{"compound": "NbTe2–β-Ga2O3(001) interface", "method": "r2SCAN with HSE06 band edges", "remark": "this method failed its lab check", "electron barrier [eV]": 0.47, "hole barrier [eV]": 3.72}
{"compound": "BiSc0.75Ga0.25O3/Pb0.5Sr0.5TiO3 heterojunction (substrate: BiSc0.75Ga0.25O3(001))", "method": "a dielectric-dependent hybrid+SOC", "remark": "this method failed a lab check: barrier for electrons", "electron barrier from the first layer into the second [eV]": -0.710}
{"compound": "hexagonal close-packed Os(10-10) on top of scheelite-type CaWO4(101)", "method": "r2SCAN+rVV10", "remark": "this method failed a lab check: work of separation", "work of separation [J/m²]": 0.86}
{"compound": "crystalline Au3Ta gate electrode on HfO2, with 7 O/nm² at the interface", "method": "r²SCAN", "remark": "a learned potential made the glass; this method failed its lab check", "effective work function [eV]": 5.497}
{"compound": "Si0.6Zn0.4O0.97N0.42 gate dielectric on GaN", "method": "r²SCAN", "remark": "a learned potential made the glass", "insulator density [g/cm³]": 3.311, "insulator's optical permittivity": 2.963}
{"compound": "monoclinic Sr2Ru3O10(110) on top of rhombohedral RbNdS2(10-14)", "method": "r2SCAN+rVV10", "remark": "this method failed a lab check: work of separation", "work of separation [J/m²]": 0.86}
{"compound": "orthorhombic Ba5Sb4(100) on top of hexagonal BN(0001)", "method": "r2SCAN+rVV10", "work of separation [J/m²]": 0.24, "shortest distance across [Å]": 3.56, "interface dipole [eV]": 0.58}
{"compound": "amorphous SiO2/largely crystalline HfO2 stack with an Eu–Lu oxide layer (50% Eu, 50% Lu) at a total cation areal density of 10.9×10¹⁴ cm⁻²", "method": "r²SCAN", "remark": "a learned potential made the glass; this method failed its lab check", "threshold shift [V]": -0.545, "added thickness [Å]": 3.860, "energy per cation from its crystalline oxide [eV]": 0.053}
{"compound": "I4/mmm MoSi2(101) on C2/m HgCdO2(11-1)", "method": "r2SCAN+rVV10 with HSE06 band edges", "remark": "this method failed a lab check: a barrier's change between two metals on one substrate", "electron barrier [eV]": -0.09, "hole barrier [eV]": 1.94}
{"compound": "N-terminated Ta2N(11−21) (ε-Fe2N structure)–Ru(0001) interface", "method": "r2SCAN+rVV10", "remark": "this method failed its lab check", "work of separation [J/m²]": 3.57, "work of adhesion (at most twice the metal's surface energy) [J/m²]": 3.57, "contact angle [degrees]": 84}
{"compound": "antifluorite Na2Te(110) covered by cubic HfO2(110)", "method": "r2SCAN+rVV10 with HSE06 band edges", "valence offset (film less substrate) [eV]": -1.85, "conduction offset (film less substrate) [eV]": 0.86}
{"compound": "hexagonal SrIn2P2(0001) on top of tetragonal Sr3SiO5(101)", "method": "r2SCAN+rVV10", "work of separation [J/m²]": 1.55, "shortest distance across [Å]": 2.03, "interface dipole [eV]": 1.61}
{"compound": "hexagonal CuScO2(11-22) on top of tetragonal ZnCN2(110)", "method": "r2SCAN+rVV10", "work of separation [J/m²]": 1.36, "shortest distance across [Å]": 1.89, "interface dipole [eV]": -0.98}
{"compound": "amorphous Si0.9Hf0.1O2 on 3C-SiC", "method": "r²SCAN", "remark": "a learned potential made the glass; this method failed its lab check", "insulator density [g/cm³]": 2.778, "insulator's optical permittivity": 2.253}
{"compound": "high-temperature BaSiO3(001) covered by TiO2(101) (P42/mnm)", "method": "r2SCAN+rVV10 with HSE06 band edges", "valence offset (film less substrate) [eV]": 1.59, "conduction offset (film less substrate) [eV]": -1.49}
{"compound": "Hg0.25Zn0.75S0.9375Te0.0625/AlSb0.1875As0.8125 heterojunction (substrate: GaAs(110))", "method": "HSE06+SOC", "hole barrier from the first layer into the second [eV]": -0.901, "theoretical first layer's gap [eV]": 1.820, "theoretical second layer's gap [eV]": 1.402}
{"compound": "NbPd3–AlSb(110) interface", "method": "r2SCAN with HSE06 band edges", "remark": "this method failed its lab check", "electron barrier [eV]": 0.92, "hole barrier [eV]": 0.65}
{"compound": "H as an interstitial at the interface of SiO2 on Si(001), rough model", "system": "0.84×10¹⁴ per cm²", "method": "r²SCAN", "remark": "another sort of site lies lower; an idealized interface; this method failed its lab check", "segregation energy (from the interior of Si) [eV]": -0.69, "potential step from the dopant (rise of SiO2's bands against Si's) [eV]": -0.01}
{"compound": "bct In(001) on top of monoclinic HfO2(11-1)", "method": "r2SCAN+rVV10", "shortest distance across [Å]": 2.18, "interface dipole [eV]": 0.01}
{"compound": "trigonal Mg(OH)2(0001) on top of body-centered cubic Mo(110)", "method": "r2SCAN+rVV10", "remark": "an idealized interface; this method failed its lab check", "inverse interface capacitance with frozen ions [m²/F]": -0.5, "added equivalent oxide thickness with frozen ions [Å]": -0.2}
{"compound": "face-centered cubic Pd(100) on an orthorhombic LaLuO3(100) substrate", "method": "r2SCAN+rVV10 with HSE06 band edges", "remark": "this method failed a lab check: a barrier's change between two metals on one substrate", "electron barrier [eV]": 3.72, "hole barrier [eV]": 2.83}
{"compound": "Ti3Pt5–AlN(000-1) interface", "method": "r²SCAN", "interface energy [J/m²]": 2.25}
{"compound": "Cmcm Hf3AlN(010) on P3121 Se(10-10)", "method": "r2SCAN+rVV10 with HSE06 band edges", "remark": "this method failed a lab check: a barrier's change between two metals on one substrate", "electron barrier [eV]": 0.96, "hole barrier [eV]": 0.61}
{"compound": "β-Ga2O3/β-AlGa0.5In0.5O3 heterojunction (substrate: β-Al1.25In0.25Ga0.5O3(001))", "method": "a dielectric-dependent hybrid+SOC", "remark": "this method failed a lab check: barrier for holes", "hole barrier from the first layer into the second [eV]": -0.125}
{"compound": "cubic NdB6(111) on top of hexagonal MoN(11-20)", "method": "r2SCAN+rVV10", "work of separation [J/m²]": 2.77, "shortest distance across [Å]": 1.52, "contact potential [eV]": 0.06}
{"compound": "CaF2-type NiSi2(110) on an orthorhombic Bi2SiO5(100) substrate", "method": "r2SCAN+rVV10 with HSE06 band edges", "remark": "this method failed a lab check: a barrier's change between two metals on one substrate", "hole barrier [eV]": 2.99}
{"compound": "monolayer ZrS2/Ru(10-10) interface", "method": "r2SCAN+rVV10", "remark": "the sheet didn't stay whole", "unrelaxed work of separation [J/m²]": 2.479, "spacing [Å]": 1.605, "work function of the contact [eV]": 4.840, "change of vacuum level on adding the sheet [eV]": 0.493}
{"compound": "B1 MgO(100) covered by PbFCl-type NdSF(001)", "method": "r2SCAN+rVV10 with HSE06 band edges", "remark": "4f levels left out", "valence offset (film less substrate) [eV]": -0.34, "conduction offset (film less substrate) [eV]": -4.97}
{"compound": "PbFCl-type LaSF(001) on top of orthorhombic FeP2(101)", "method": "r2SCAN+rVV10", "work of separation [J/m²]": 1.13, "shortest distance across [Å]": 2.38, "interface dipole [eV]": -0.32}
{"compound": "tetragonal ThOSe(001) on top of trigonal BaMg2Sb2(0001)", "method": "r2SCAN+rVV10", "work of separation [J/m²]": 0.57, "shortest distance across [Å]": 2.65, "interface dipole [eV]": 0.60}
{"compound": "orthorhombic PbCl2(001) covered by hexagonal BN(0001)", "method": "r2SCAN+rVV10 with HSE06 band edges", "valence offset (film less substrate) [eV]": 0.19}
{"compound": "Au3Ir on amorphous SiO2", "method": "r²SCAN", "remark": "a learned potential made the glass", "effective work function [eV]": 4.814, "work function of the parted electrode [eV]": 5.088, "unrelaxed work of separation [J/m²]": 0.127}